Relaxed structures from a DFT study of the reaction GaCH3(g) → GaCH3* (adsorption of a growth species) on H-covered AlN(000-1)

They can include metastable forms and reference structures, such as a clean host or a free molecule. Learned potentials proposed many of the starting structures, and made any amorphous part.

A slab (Al48CGaH30N51), relaxed in r2SCAN+rVV10 with the first 45 atoms held:
131
Lattice="10.7519 0 0 -5.3759 9.3114 0 0 0 30" pbc="T T F"
H 0.842 0.057 6
H 2.317 0.795 6
H 7.594 2.252 6
H 6.218 3.161 6
H 7.692 3.899 6
H 2.218 5.356 6
H 0.842 6.265 6
H 2.317 7.003 6
H -3.158 8.459 6
N 1.792 0 6.337
N 7.168 3.104 6.337
N 1.792 6.208 6.337
H 7.168 0 6.707
H -0.896 1.552 6.707
H 4.48 1.552 6.707
H 1.792 3.104 6.707
H -0.896 4.656 6.707
H 4.48 4.656 6.707
H -3.584 6.208 6.707
H -0.896 7.76 6.707
H 4.48 7.76 6.707
Al 1.792 0 8.287
Al 7.168 0 8.287
Al -0.896 1.552 8.287
Al 4.48 1.552 8.287
Al 1.792 3.104 8.287
Al 7.168 3.104 8.287
Al -0.896 4.656 8.287
Al 4.48 4.656 8.287
Al -3.584 6.208 8.287
Al 1.792 6.208 8.287
Al -0.896 7.76 8.287
Al 4.48 7.76 8.287
N 3.584 0 8.875
N 8.96 0 8.875
N 0.896 1.552 8.875
N 6.272 1.552 8.875
N -1.792 3.104 8.875
N 3.584 3.104 8.875
N 0.896 4.656 8.875
N 6.272 4.656 8.875
N -1.792 6.208 8.875
N 3.584 6.208 8.875
N -4.48 7.76 8.875
N 0.896 7.76 8.875
Al 8.96 0 10.749
Al 3.584 3.103 10.749
Al -1.792 6.208 10.749
Al 3.581 0 10.761
Al 0.898 1.549 10.759
Al 6.275 1.557 10.765
Al 8.954 3.104 10.765
Al 0.899 4.661 10.764
Al 6.275 4.65 10.765
Al 3.578 6.207 10.765
Al -4.479 7.762 10.76
Al 0.899 7.754 10.765
N 1.791 0 11.384
N 7.169 0 11.369
N -0.894 1.552 11.371
N 4.479 1.551 11.372
N 1.791 3.102 11.371
N 7.168 3.104 11.395
N -0.897 4.657 11.369
N 4.48 4.655 11.368
N -3.584 6.21 11.372
N 1.792 6.207 11.395
N -0.898 7.76 11.372
N 4.482 7.76 11.372
Al 7.156 0.001 13.246
Al 4.485 1.546 13.25
Al -0.893 1.559 13.247
Al 1.785 3.104 13.247
Al -0.891 4.646 13.246
Al 4.485 4.666 13.245
Al 7.161 6.208 13.248
Al -0.892 7.766 13.249
Al 4.483 7.753 13.249
Al 7.168 3.104 13.297
Al 1.791 6.208 13.295
Al -3.583 9.31 13.267
N 3.586 0 13.876
N 8.958 0.002 13.874
N 6.262 1.537 13.873
N 0.895 1.554 13.882
N -1.772 3.102 13.872
N 3.583 3.107 13.874
N 0.887 4.637 13.873
N 6.264 4.674 13.874
N -1.792 6.206 13.878
N 3.602 6.208 13.869
N 0.886 7.775 13.872
N 6.271 7.756 13.883
Al 3.59 3.108 15.736
Al -1.787 6.205 15.74
Al 3.575 9.31 15.735
Al 3.55 0.006 15.759
Al 0.914 1.513 15.76
Al 6.304 1.611 15.772
Al 8.894 3.106 15.766
Al 6.303 4.6 15.768
Al 0.928 4.712 15.767
Al 3.516 6.207 15.763
Al 0.929 7.703 15.768
Al -4.47 7.798 15.766
N 7.164 0.001 16.335
N -0.895 1.551 16.332
N 4.482 1.558 16.316
N 1.792 3.098 16.336
N 7.17 3.108 16.295
N -0.894 4.652 16.336
N 4.481 4.661 16.333
N -3.584 6.215 16.341
N 1.791 6.205 16.292
N -0.897 7.759 16.323
N 4.473 7.759 16.32
N -3.585 9.31 16.366
H 4.43 1.516 17.341
H -0.912 7.798 17.347
H 4.463 7.774 17.343
H 9.841 1.538 17.355
H 1.821 3.11 17.359
H 4.472 4.647 17.356
H -0.9 4.666 17.358
H -3.576 6.195 17.364
H 1.796 9.309 17.358
Ga 2.198 0.029 18.481
H 4.865 9.22 18.789
H 5.628 7.65 19.095
C -5.002 8.736 19.219
H -5.02 8.922 20.296

A slab (Al48CGaH30N51), relaxed in r2SCAN+rVV10 with the first 45 atoms held:
131
Lattice="10.7519 0 0 -5.3759 9.3114 0 0 0 30" pbc="T T F"
H 0.842 0.057 6
H 2.317 0.795 6
H 7.594 2.252 6
H 6.218 3.161 6
H 7.692 3.899 6
H 2.218 5.356 6
H 0.842 6.265 6
H 2.317 7.003 6
H -3.158 8.459 6
N 1.792 0 6.337
N 7.168 3.104 6.337
N 1.792 6.208 6.337
H 7.168 0 6.707
H -0.896 1.552 6.707
H 4.48 1.552 6.707
H 1.792 3.104 6.707
H -0.896 4.656 6.707
H 4.48 4.656 6.707
H -3.584 6.208 6.707
H -0.896 7.76 6.707
H 4.48 7.76 6.707
Al 1.792 0 8.287
Al 7.168 0 8.287
Al -0.896 1.552 8.287
Al 4.48 1.552 8.287
Al 1.792 3.104 8.287
Al 7.168 3.104 8.287
Al -0.896 4.656 8.287
Al 4.48 4.656 8.287
Al -3.584 6.208 8.287
Al 1.792 6.208 8.287
Al -0.896 7.76 8.287
Al 4.48 7.76 8.287
N 3.584 0 8.875
N 8.96 0 8.875
N 0.896 1.552 8.875
N 6.272 1.552 8.875
N -1.792 3.104 8.875
N 3.584 3.104 8.875
N 0.896 4.656 8.875
N 6.272 4.656 8.875
N -1.792 6.208 8.875
N 3.584 6.208 8.875
N -4.48 7.76 8.875
N 0.896 7.76 8.875
Al 8.959 0 10.749
Al 3.585 3.104 10.749
Al -1.792 6.207 10.749
Al 3.578 0 10.765
Al 0.899 1.547 10.764
Al 6.274 1.555 10.761
Al 8.956 3.104 10.759
Al 0.9 4.661 10.765
Al 6.274 4.653 10.76
Al 3.578 6.208 10.765
Al -4.477 7.765 10.765
Al 0.899 7.754 10.765
N 1.792 0.001 11.394
N 7.168 0.002 11.372
N -0.898 1.554 11.371
N 4.481 1.553 11.372
N 1.793 3.104 11.369
N 7.168 3.105 11.384
N -0.897 4.654 11.371
N 4.482 4.655 11.372
N 1.792 6.207 11.395
N 7.168 6.205 11.372
N -0.896 7.758 11.368
N 4.479 7.76 11.368
Al 4.483 1.545 13.249
Al -0.892 1.558 13.247
Al 1.781 3.104 13.246
Al -0.892 4.65 13.247
Al 4.484 4.662 13.249
Al 7.161 6.208 13.249
Al 4.486 7.75 13.245
Al -0.889 7.77 13.246
Al 1.784 9.31 13.249
Al 1.792 0.001 13.295
Al 7.166 3.104 13.267
Al 1.792 6.208 13.297
N 3.603 0.001 13.871
N 0.884 1.569 13.873
N 6.271 1.551 13.876
N -1.79 3.104 13.882
N 3.582 3.105 13.878
N 0.885 4.639 13.873
N 6.27 4.658 13.883
N -1.79 6.208 13.873
N 3.604 6.205 13.874
N 6.263 7.743 13.869
N 0.888 7.775 13.873
N 3.587 9.31 13.874
Al 3.579 3.101 15.74
Al -1.788 6.216 15.734
Al 3.585 9.303 15.736
Al 0.929 1.496 15.767
Al 6.294 1.578 15.758
Al 8.917 3.107 15.76
Al 6.3 4.627 15.766
Al 0.93 4.712 15.766
Al 3.52 6.208 15.768
Al 0.931 7.702 15.772
Al -4.447 7.819 15.763
Al -1.858 9.31 15.768
N 1.79 0.002 16.292
N 4.48 1.552 16.322
N 9.851 1.554 16.335
N 1.788 3.104 16.335
N -0.898 4.656 16.332
N 4.486 4.652 16.341
N -3.581 6.214 16.32
N 1.794 6.203 16.295
N -0.893 7.762 16.335
N 4.484 7.756 16.333
N 1.796 9.306 16.316
N 7.167 3.105 16.367
H 7.162 0.062 17.341
H 4.52 1.545 17.347
H -3.563 6.216 17.342
H 9.846 1.523 17.359
H 1.802 3.102 17.358
H -0.901 4.676 17.355
H 4.465 4.655 17.364
H -0.9 7.757 17.358
H 4.477 7.771 17.356
Ga 6.99 2.735 18.484
H -2.531 5.146 18.804
H 6.474 5.268 19.078
C 7.353 4.622 19.221
H 7.503 4.55 20.301

A slab (Al48CGaH30N51), relaxed in r2SCAN+rVV10 with the first 45 atoms held:
131
Lattice="10.7519 0 0 -5.3759 9.3114 0 0 0 30" pbc="T T F"
H 0.842 0.057 6
H 2.317 0.795 6
H 7.594 2.252 6
H 6.218 3.161 6
H 7.692 3.899 6
H 2.218 5.356 6
H 0.842 6.265 6
H 2.317 7.003 6
H -3.158 8.459 6
N 1.792 0 6.337
N 7.168 3.104 6.337
N 1.792 6.208 6.337
H 7.168 0 6.707
H -0.896 1.552 6.707
H 4.48 1.552 6.707
H 1.792 3.104 6.707
H -0.896 4.656 6.707
H 4.48 4.656 6.707
H -3.584 6.208 6.707
H -0.896 7.76 6.707
H 4.48 7.76 6.707
Al 1.792 0 8.287
Al 7.168 0 8.287
Al -0.896 1.552 8.287
Al 4.48 1.552 8.287
Al 1.792 3.104 8.287
Al 7.168 3.104 8.287
Al -0.896 4.656 8.287
Al 4.48 4.656 8.287
Al -3.584 6.208 8.287
Al 1.792 6.208 8.287
Al -0.896 7.76 8.287
Al 4.48 7.76 8.287
N 3.584 0 8.875
N 8.96 0 8.875
N 0.896 1.552 8.875
N 6.272 1.552 8.875
N -1.792 3.104 8.875
N 3.584 3.104 8.875
N 0.896 4.656 8.875
N 6.272 4.656 8.875
N -1.792 6.208 8.875
N 3.584 6.208 8.875
N -4.48 7.76 8.875
N 0.896 7.76 8.875
Al 8.96 0 10.749
Al 3.584 3.104 10.749
Al -1.792 6.208 10.749
Al 3.578 0 10.765
Al 0.899 1.546 10.765
Al 6.275 1.557 10.765
Al 8.954 3.103 10.764
Al 0.898 4.659 10.76
Al 6.275 4.65 10.765
Al 3.58 6.207 10.76
Al -4.476 7.765 10.764
Al 0.897 7.757 10.76
N 1.792 0 11.396
N -0.896 1.551 11.369
N 4.48 1.552 11.369
N 1.792 3.106 11.371
N 7.168 3.104 11.396
N -0.894 4.656 11.37
N 4.478 4.657 11.371
N -3.583 6.207 11.369
N 1.792 6.208 11.384
N -0.894 7.759 11.373
N 4.479 7.758 11.371
N 1.792 9.309 11.373
Al 7.16 0 13.25
Al 4.486 1.541 13.246
Al -0.888 1.562 13.246
Al 1.786 3.102 13.248
Al -0.893 4.649 13.246
Al 4.484 4.66 13.248
Al 7.155 6.206 13.246
Al -0.893 7.766 13.25
Al 4.484 7.753 13.246
Al 1.792 0 13.298
Al 7.168 3.104 13.298
Al 1.79 6.211 13.268
N 8.963 0.001 13.875
N 6.264 1.535 13.873
N 0.888 1.569 13.876
N -1.771 3.106 13.873
N 3.585 3.101 13.873
N 0.894 4.655 13.877
N 6.26 4.671 13.875
N -1.794 6.205 13.875
N 3.585 6.209 13.877
N 6.26 7.742 13.873
N 0.893 7.764 13.884
N -1.774 9.31 13.874
Al 8.965 0.006 15.735
Al 3.588 3.096 15.735
Al -1.8 6.205 15.735
Al 0.932 1.496 15.774
Al 6.307 1.609 15.769
Al 8.896 3.102 15.767
Al 6.302 4.596 15.773
Al 0.923 4.686 15.754
Al 3.544 6.2 15.754
Al 0.914 7.73 15.772
Al -4.447 7.813 15.767
Al -1.859 9.31 15.769
N 7.176 0.002 16.327
N 4.484 1.545 16.334
N -0.892 1.554 16.336
N 1.796 3.104 16.325
N 7.172 3.103 16.294
N -0.889 4.658 16.335
N 4.478 4.652 16.325
N 7.164 6.205 16.336
N -0.901 7.753 16.327
N 4.474 7.754 16.335
N -3.586 9.308 16.294
N 1.79 6.212 16.362
H 1.827 3.154 17.349
H 4.42 4.649 17.349
H -0.902 7.743 17.349
H 1.808 9.309 17.349
H 9.853 1.545 17.359
H 4.475 1.562 17.358
H -0.901 4.653 17.358
H -3.577 6.206 17.359
H 4.484 7.764 17.359
Ga 1.92 5.98 18.485
H 0.484 8.442 18.612
C 1.012 7.693 19.213
H 1.794 8.227 19.771
H 0.308 7.349 19.981

A slab (Al48CGaH30N51), relaxed in r2SCAN+rVV10 with the first 45 atoms held:
131
Lattice="10.7519 0 0 -5.3759 9.3114 0 0 0 30" pbc="T T F"
H 0.842 0.057 6
H 2.317 0.795 6
H 7.594 2.252 6
H 6.218 3.161 6
H 7.692 3.899 6
H 2.218 5.356 6
H 0.842 6.265 6
H 2.317 7.003 6
H -3.158 8.459 6
N 1.792 0 6.337
N 7.168 3.104 6.337
N 1.792 6.208 6.337
H 7.168 0 6.707
H -0.896 1.552 6.707
H 4.48 1.552 6.707
H 1.792 3.104 6.707
H -0.896 4.656 6.707
H 4.48 4.656 6.707
H -3.584 6.208 6.707
H -0.896 7.76 6.707
H 4.48 7.76 6.707
Al 1.792 0 8.287
Al 7.168 0 8.287
Al -0.896 1.552 8.287
Al 4.48 1.552 8.287
Al 1.792 3.104 8.287
Al 7.168 3.104 8.287
Al -0.896 4.656 8.287
Al 4.48 4.656 8.287
Al -3.584 6.208 8.287
Al 1.792 6.208 8.287
Al -0.896 7.76 8.287
Al 4.48 7.76 8.287
N 3.584 0 8.875
N 8.96 0 8.875
N 0.896 1.552 8.875
N 6.272 1.552 8.875
N -1.792 3.104 8.875
N 3.584 3.104 8.875
N 0.896 4.656 8.875
N 6.272 4.656 8.875
N -1.792 6.208 8.875
N 3.584 6.208 8.875
N -4.48 7.76 8.875
N 0.896 7.76 8.875
Al 8.96 -0.001 10.749
Al 3.584 3.104 10.749
Al -1.792 6.207 10.749
Al 3.578 0 10.764
Al 0.899 1.546 10.765
Al 6.275 1.557 10.764
Al 8.954 3.103 10.765
Al 0.897 4.658 10.76
Al 6.275 4.65 10.764
Al 3.581 6.208 10.76
Al -4.477 7.765 10.765
Al 0.898 7.756 10.759
N 1.793 0 11.396
N -0.896 1.551 11.369
N 4.479 1.553 11.371
N 1.792 3.106 11.373
N 7.167 3.103 11.395
N -0.894 4.657 11.373
N 4.478 4.656 11.372
N -3.583 6.208 11.369
N 1.791 6.207 11.384
N -0.894 7.759 11.372
N 4.479 7.758 11.372
N 1.791 9.309 11.372
Al 7.161 0 13.248
Al 4.486 1.542 13.247
Al -0.89 1.562 13.245
Al 1.785 3.104 13.25
Al -0.892 4.649 13.249
Al 4.484 4.662 13.248
Al 7.156 6.209 13.245
Al -0.892 7.766 13.247
Al 4.485 7.754 13.249
Al 1.793 0 13.298
Al 7.167 3.103 13.295
Al 1.792 6.205 13.268
N 8.96 0.003 13.874
N 6.264 1.533 13.875
N 0.888 1.57 13.875
N -1.774 3.104 13.87
N 3.584 3.102 13.88
N 0.895 4.652 13.885
N 6.261 4.672 13.872
N -1.794 6.21 13.874
N 3.585 6.207 13.877
N 6.262 7.745 13.874
N 0.895 7.76 13.884
N -1.771 9.309 13.876
Al 8.967 0.005 15.736
Al 3.588 3.1 15.741
Al -1.801 6.207 15.734
Al 3.52 0.001 15.769
Al 0.928 1.495 15.77
Al 6.305 1.608 15.769
Al 8.892 3.103 15.763
Al 6.306 4.6 15.767
Al 0.907 4.693 15.77
Al 3.55 6.216 15.758
Al 0.918 7.721 15.761
Al -4.448 7.819 15.773
N 1.796 0.003 16.297
N 4.483 1.548 16.338
N -0.894 1.558 16.334
N 1.794 3.109 16.341
N 7.166 3.103 16.293
N -0.905 4.657 16.319
N 4.478 4.657 16.327
N 7.163 6.209 16.336
N -0.893 7.756 16.338
N 4.482 7.766 16.317
N 1.794 9.306 16.335
N 1.792 6.204 16.37
H -0.914 4.665 17.341
H 4.422 7.73 17.342
H 9.847 1.544 17.357
H 4.477 1.561 17.361
H 1.798 3.095 17.363
H 4.479 4.686 17.352
H -3.581 6.206 17.359
H -0.913 7.744 17.361
H 1.828 9.307 17.359
Ga 2.19 6.259 18.484
H 0.387 4.264 18.861
H -0.404 5.847 18.985
C 0.519 5.297 19.212
H 0.601 5.249 20.301

A slab (Al48CGaH30N51), relaxed in r2SCAN+rVV10 with the first 45 atoms held:
131
Lattice="10.7519 0 0 -5.3759 9.3114 0 0 0 30" pbc="T T F"
H 0.842 0.057 6
H 2.317 0.795 6
H 7.594 2.252 6
H 6.218 3.161 6
H 7.692 3.899 6
H 2.218 5.356 6
H 0.842 6.265 6
H 2.317 7.003 6
H -3.158 8.459 6
N 1.792 0 6.337
N 7.168 3.104 6.337
N 1.792 6.208 6.337
H 7.168 0 6.707
H -0.896 1.552 6.707
H 4.48 1.552 6.707
H 1.792 3.104 6.707
H -0.896 4.656 6.707
H 4.48 4.656 6.707
H -3.584 6.208 6.707
H -0.896 7.76 6.707
H 4.48 7.76 6.707
Al 1.792 0 8.287
Al 7.168 0 8.287
Al -0.896 1.552 8.287
Al 4.48 1.552 8.287
Al 1.792 3.104 8.287
Al 7.168 3.104 8.287
Al -0.896 4.656 8.287
Al 4.48 4.656 8.287
Al -3.584 6.208 8.287
Al 1.792 6.208 8.287
Al -0.896 7.76 8.287
Al 4.48 7.76 8.287
N 3.584 0 8.875
N 8.96 0 8.875
N 0.896 1.552 8.875
N 6.272 1.552 8.875
N -1.792 3.104 8.875
N 3.584 3.104 8.875
N 0.896 4.656 8.875
N 6.272 4.656 8.875
N -1.792 6.208 8.875
N 3.584 6.208 8.875
N -4.48 7.76 8.875
N 0.896 7.76 8.875
Al 8.96 0 10.749
Al 3.584 3.104 10.749
Al -1.792 6.207 10.749
Al 3.578 0 10.763
Al 0.899 1.547 10.763
Al 6.275 1.557 10.763
Al 8.954 3.104 10.763
Al 0.899 4.661 10.763
Al 6.275 4.651 10.763
Al 3.578 6.207 10.763
Al -4.477 7.764 10.763
Al 0.899 7.754 10.763
N 1.792 0 11.393
N 7.167 0 11.37
N -0.896 1.552 11.37
N 4.48 1.552 11.371
N 1.793 3.104 11.371
N 7.168 3.104 11.393
N -0.896 4.656 11.371
N 4.48 4.655 11.371
N -3.583 6.208 11.371
N 1.792 6.207 11.393
N -0.896 7.759 11.371
N 4.48 7.759 11.37
Al 7.158 0 13.246
Al 4.485 1.543 13.247
Al -0.891 1.561 13.246
Al 1.782 3.104 13.247
Al -0.891 4.646 13.248
Al 4.485 4.665 13.247
Al 7.158 6.208 13.247
Al -0.891 7.768 13.247
Al 4.485 7.751 13.246
Al 1.792 0 13.29
Al 7.168 3.104 13.29
Al 1.792 6.208 13.29
N 3.6 0 13.877
N 8.96 0 13.869
N 6.264 1.539 13.876
N 0.889 1.566 13.877
N -1.777 3.104 13.877
N 3.584 3.104 13.877
N 0.888 4.643 13.877
N 6.264 4.669 13.877
N -1.792 6.208 13.876
N 3.599 6.207 13.876
N 6.265 7.746 13.876
N 0.888 7.772 13.876
Al 8.96 0 15.726
Al 3.584 3.104 15.734
Al -1.792 6.208 15.733
Al 3.517 0 15.768
Al 0.927 1.494 15.769
Al 6.307 1.609 15.768
Al 8.894 3.102 15.769
Al 6.305 4.598 15.768
Al 0.929 4.714 15.768
Al 3.518 6.21 15.769
Al 0.931 7.703 15.768
Al -4.448 7.818 15.768
N 1.793 0 16.316
N 7.168 0 16.326
N -0.896 1.552 16.328
N 4.48 1.552 16.336
N 1.792 3.104 16.336
N 7.168 3.104 16.317
N -0.896 4.656 16.336
N 4.48 4.656 16.336
N -3.584 6.208 16.336
N 1.792 6.208 16.317
N -0.896 7.76 16.336
N 4.48 7.759 16.327
H 7.223 0.002 17.347
H 9.829 1.504 17.35
H 4.454 7.808 17.349
H 4.473 1.565 17.358
H 1.806 3.103 17.358
H 4.473 4.643 17.358
H -0.904 4.667 17.358
H -3.57 6.209 17.358
H -0.903 7.747 17.358
Ga 3.511 9.237 19.947
C 3.384 9.109 21.95
H 7.832 0.249 22.318
H 3.399 8.065 22.28
H 9.596 0.311 22.436
